Formula; Space group; Functional; Remark; Energy of mixing from Li2InCl3 and Ag2InCl3 in the Immm structure [meV/atom]
LiAg3In2Cl6; C2; HSE06; doubtful: it includes the strain energy of another functional's geometry; 1.886